Compound, Space group, Theory, Remark, Magnetic moment [μB per atom], observed
Ho3Mg3PtIn2, P-62m, DFT (r2SCAN), 4f moments left out, 0.00, -
ordered Cs2SbI1.5Cl4.5, P4mm, HSEsol, -, 0.00, -
I3NaV, R3c, r2SCAN+U+rVV10, -, 0.60, -
BiLaSbZn, P4/nmm, DFT (r2SCAN), -, 0.00, -
Ge3O10Ti2, P-42_1m, DFT (r2SCAN), -, 0.00, -
PH4Cl, F-43m, vdW-DF2, -, 0.00, -
BFeW, P-62m, DFT (r2SCAN), -, 0.00, -
Cl6CuMn2, C2/m, r2SCAN+U, -, 1.00, -
B2CsF7, P1, r2SCAN0, -, 0.00, -
K3Lu5O9, P-31m, hybrid DFT (HSE06), -, 0.00, -
B3Fe10, C2/c, DFT (r2SCAN), -, 1.89, -
WMn2B, I4/mcm, DFT (r2SCAN), -, 0.00, -
BaPt2Pb, P63/mmc, DFT (r2SCAN), -, 0.00, -
Fe2MnAl, Fm-3m, DFT (r2SCAN), -, 1.91, saturation moment per atom = 0.395 μB (L2_1)
MgNiP, P-6m2, DFT (r2SCAN), -, 0.00, -
Ag3PS4, Pmn21, DFT (r2SCAN), -, 0.00, -
AgCrS2 (silver chromium disulfide), R-3m, DFT (r2SCAN), -, 0.00, -
Ba2CoO3(O2), Cmcm, r2SCAN+U, -, 0.12, -
Co4Ge3Mn3Rh2, P-3m1, DFT (r2SCAN), -, 1.26, -
TlCuF6, P-1, DFT (r2SCAN), -, 0.00, -
ordered InBr0.25Cl0.75, R3, r2SCAN+rVV10, -, 0.00, -
Na2Ti2O5, Fdd2, r2SCAN+U, -, 0.00, -
CoS (cobalt(II) sulfide), P4/nmm, r2SCAN+rVV10, -, 0.27, -
LiSiON, Pna21, DFT (r2SCAN), -, 0.00, -